Calculated properties

With r²SCAN+rVV10, we obtain for the (010) surface of BaCF [C2/m] (10.8 Å film) a computed smallest direct gap of 3.197 eV.